DFT results

Compound  Symmetry  Case  Functional  Remark  Result
PdNiGeSi  Pmn21  -0.5% biaxial strain in the (100) plane  revPBE  -  theoretical E_gap 0.00 eV
cubic ordered AlSb0.75P0.25  No. 215  +2% uniaxial strain parallel to [111]  GLLB-SC  -  harmonic mean of the directional hole effective masses 0.241 m0
orthorhombic ordered Hf0.25Ti0.75O2  No. 71  +1.2% (001) biaxial strain  GFN1-xTB (tight binding)  -  atomic volume 9.9 Å^3/atom
cubic SiS2  No. 205  -  hybrid DFT (HSE06)  -  theoretical E_gap 0.00 eV
monoclinic ordered In0.25Sc0.375Al0.375N  No. 6  -  DFT-PBE  -  effective mass of electrons 0.29 m0
low cristobalite (SiO2)  -  +1.2% (001) biaxial strain  Vashishta (force field)  -  E(ε) − E(0) 0.860 meV atom⁻¹; average in-plane stress (σxx + σyy)/2 (tensile > 0) 0.804 GPa
trigonal LaScO3  No. 156  -  DFT-PBE  without LO-TO splitting  maximum zone-center phonon frequency (no LO-TO splitting) 566 cm^-1
trigonal ordered In0.75Ga0.25Se0.75S0.25  No. 156  -0.8% (0001) biaxial strain  PBE+D3(BJ)  -  length of lattice vector a 3.895 Å; c lattice constant 16.39 Å; mass density 5.268 g/cm3; avg. NN distance rNN 2.578 Å; shortest S nearest-neighbour distance 2.538 Å; longest S–X distance (X = first-shell neighbor) 2.538 Å